Computed values

NaInTe2 in I4/mcm by derived from DFT (r2SCAN) -> E_g (r2SCAN starting point of G0W0) 1.04 eV
Bi2Cu4O5 in Pnna by derived from DFT (r2SCAN) -> E_g (r2SCAN starting point of G0W0) 1.33 eV
MgMo2O4 in Fd-3m, start: r²SCAN by DFT (r2SCAN) -> E_g (r2SCAN starting point of G0W0) 1.52 eV
Li2SnTe3 in Cc by derived from DFT (r2SCAN) -> E_g (r2SCAN starting point of G0W0) 1.19 eV